| compound | case | functional | remark | result |
|---|---|---|---|---|
| non-crystalline SiO₂ bearing 4.1 surface OH groups per nm² | reaction O-H* + SiH3(NsBu2) → O-SiH3* + HNsBu2 (first ligand exchange; NsBu2 = di-sec-butylamido), 1.45 nm² cell | r²SCAN+rVV10 | one patch of a glass that a learned potential made | calculated pre-reaction bandgap of the thin slab with surface states included 6.20 eV; calculated energy gap of the reacted thin slab including surface states once any gaseous product has left 6.18 eV |
| NH₂/NH-terminated a-Si₃N₄ (4.3 NH₂ nm⁻², 4.3 NH nm⁻²) | etch step (*N)2SiF2 + HF(g) + HF(g) → (*N)SiF3 + *NH + HF(g) (HF breaking the Si-N back bond, with a second HF as the proton's relay; once the site has reacted with 1 HF), at the Si that starts bonded to F at 1.59, F at 1.60, N at 1.71 and N at 1.73 Å, whose 1.71 Å bond breaks, 1.16 nm² cell | HSE06-D3(BJ)//r²SCAN+rVV10 | its edge-sharing tetrahedra may be unusually reactive; one patch of a glass that a learned potential made; one site of one small amorphous model; the surface is metastable, as it has a lower form | calculated thin-slab E_gap incl. surface states after reaction and desorption of any volatile product 4.61 eV; highest occupied energy level of the slab relative to vacuum after the reaction step and removal of any gaseous product -5.73 eV; E_LUMO of the reacted slab (E_vac = 0, any gas product removed) -1.12 eV |